First-principles data

[r²SCAN] Mo2N5Ti2 (C2/m): theoretical band gap Eg = 0.00 eV
[r²SCAN] Ag7F48GaGdV7 (Cm): theoretical band gap Eg = 0.81 eV